MoP (P-6m2) (+2.25% shear strain between [11-20] and [1-100]) was studied in WC, where its density of states within about 0.2 eV of the Fermi level equals 0.409 states/eV per atom and its mean Fermi velocity equals 5.978 10⁵ m/s.
CuPdLa2Ge2 (P-6m2) was studied in rev-vdW-DF2, where its density of states within about 0.2 eV of the Fermi level equals 0.632 states/eV per atom.
Within r2SCAN, ordered Pd4Te0.5S0.5 (P-4) ((001) biaxial strain, ε_∥ = -2.4%, ε_⊥ = 0) is found to have a density of states within about 0.2 eV of the Fermi level of 0.428 states/eV per atom, an energy relative to the unstrained cell of 19.80 meV/atom and a mean in-plane stress, positive in tension of -8.852 GPa.
Cu2VTeS3 (Cm) (+1.5% biaxial strain in the (001) plane, other dimensions held) was studied in vdW-DF-cx, where its density of states within about 0.2 eV of the Fermi level equals 0.559 states/eV per atom, its energy relative to the unstrained cell equals 2.715 meV/atom and its mean in-plane stress, positive in tension equals 1.290 GPa.